rhombohedral Y$_{3}$VFe$_{8}$ in R3m, no. 160 by r²SCAN → site moments (V) -2.74 μB
orthorhombic BaAgSn$_{2}$ in Cmcm, no. 63 by r²SCAN → mean Bader charge (Ba) 1.28 e, mean Bader charge (Ag) -0.53 e, mean Bader charge (Sn) -0.38 e